Calculations on Ta4Al [I4/m, #87] with DFT-r2SCAN yield a formation energy of -0.07 eV per atom. When Ta4Al (phase not stated) is measured, the formation enthalpy is -43.5 kJ/mol (298 K, Knudsen effusion mass spectrometry).
Calculations on CoNiW2P4 [P-3m1, #164] with SevenNet-0 (machine-learned potential) yield a shear modulus (Hill average) of 38.32 GPa, a Young's modulus (Hill average) of 107.3 GPa, an elastic constant C11 of 190.9 GPa, an elastic constant C12 of 162.1 GPa, an elastic constant C13 of 164.8 GPa and an elastic constant C33 of 288.0 GPa.
With DFT-PBEsol, we obtain for Ca2As2O7 [P-1, #2] a volume of 13.0 Å³ per atom.
With DFT (LDA), we obtain for BeCd2SeTe2 [P3m1, #156] a bulk modulus of 50 GPa.
With DFT (LDA), we obtain for Ga4BP5 [R3m, #160] a volume of 18.2 Å³ per atom.
Calculations on Cu2CdGeS2Te2 [Fmm2, #42] with DFT-r2SCAN yield a formation energy of -0.33 eV per atom.
With DFT-PBEsol, we obtain for Nb2RuMo [C2/m] a Poisson's ratio (Hill average) of 0.318, a longitudinal speed of sound in a polycrystal of 6.107 km/s, a transverse speed of sound in a polycrystal of 3.155 km/s and an elastic Debye temperature of 418.9 K.
Calculations on NaInSe2 [P-3m1] with DFT-r2SCAN yield a lattice constant a of 3.980 Å, a lattice constant c of 7.057 Å, a density of 5.072 g/cm³, a mean distance to the nearest neighbour of 2.839 Å, a shortest distance from In to its first shell of neighbours of 2.776 Å and a longest distance from In to its first shell of neighbours of 2.776 Å.
With PBEsol+SOC, we obtain for Sr2GeTe2F2 [P-4m2, #115] a hole mass (harmonic mean over directions) of 0.522 m_e.
With DFT-r2SCAN, we obtain for LaSc3N4 [P-43m, #215] (on the lattice of YSc3N4) a calculated smallest direct gap of 2.511 eV.
With DFT-PBEsol, we obtain for zinc-blende ZnSe [F-43m, #216] (-1% biaxial strain in the (110) plane) an energy relative to the unstrained cell of 1.960 meV/atom and a mean in-plane stress, positive in tension of -1.230 GPa.
Calculations on Mg3Rh2Cu [P4/mmm, #123] with PET-OMAD-S (machine-learned potential) yield a formation energy of -0.32 eV per atom.
Calculations on Ta2WO8 [Cm, #8] with SevenNet-0 (machine-learned potential) (remark: doubtful; without LO-TO splitting) yield a highest zone-center phonon of 892 cm⁻¹.
With DFT-HSE06, we obtain for Zn2TiSnO6 [R3, #146] a lowest optical phonon at the zone centre (negative if imaginary) of 115.1 cm⁻¹.
Calculations on Al3BP3As [Pmm2, #25] (-0.75% biaxial strain in the (001) plane) with mBEEF yield an energy relative to the unstrained cell of 1.163 meV/atom and a mean in-plane stress, positive in tension of -1.292 GPa.
Calculations on Sc4SnC2Sb [P-6m2] with DFT-HSE06 yield an elastic constant C33 of 195.8 GPa, an elastic constant C44 of 61.70 GPa, a Poisson's ratio (Hill average) of 0.244, a longitudinal speed of sound in a polycrystal of 6.110 km/s, a transverse speed of sound in a polycrystal of 3.553 km/s and an elastic Debye temperature of 447.8 K.
With DFT-PBEsol, we obtain for CaAu2Si [R-3m] a lowest optical phonon at the zone centre (negative if imaginary) of 85.67 cm⁻¹.
With mBEEF, we obtain for TaNiSi [P-62m, #189] a volume of 13.0 Å³ per atom.
With N12, we obtain for Au3ZnGa2 [P4/mmm, #123] (remark: doubtful: it relaxed to a cell whose proportions differ from the given one's by over 8%) a volume of 16.5 Å³ per atom.
Calculations on Ag2AlBTe2Se2 [C2, #5] with PET-OMAD-S (machine-learned potential) yield a shear modulus (Hill average) of 12.47 GPa, a Young's modulus (Hill average) of 34.93 GPa, a highest zone-centre vibration of the computed cell of 520.1 cm⁻¹, an energy of mixing from Ag2AlBSe4 and Ag2AlBTe4 in the I-4 structure of 12.90 meV/atom, a Poisson's ratio (Hill average) of 0.401 and a longitudinal speed of sound in a polycrystal of 3.614 km/s.
Calculations on La2CoRh2Ni [C2/m] (+1.6% uniaxial strain along [010], other dimensions held) with MACE-MPA-0 (machine-learned potential) yield a lowest optical phonon at the zone centre (negative if imaginary) of 68.57 cm⁻¹.
Calculations on Ga2B4As3Sb3 [P3m1] (-1% biaxial strain in the (0001) plane) with DFT-HSE06 yield a calculated band gap of 0.97 eV.
With RS-DDH, we obtain for LaTe2 [C2/m, #12] (+1.5% uniaxial strain along [100], other dimensions held) a calculated band gap of 0.91 eV.
With N12, we obtain for FePdPt2 [P4/mmm, #123] (+0.75% uniaxial strain along [110]) a lowest optical phonon at the zone centre (negative if imaginary) of 94.69 cm⁻¹.